Task: estimate the r2SCAN result for tetragonal CaMgHgF6 (P4_2nm, No. 102).
Answer: Mg quadrupolar coupling constant CQ (absolute value) 3.18 MHz and maximum magnesium nuclear quadrupole resonance (NQR) frequency 0.939 MHz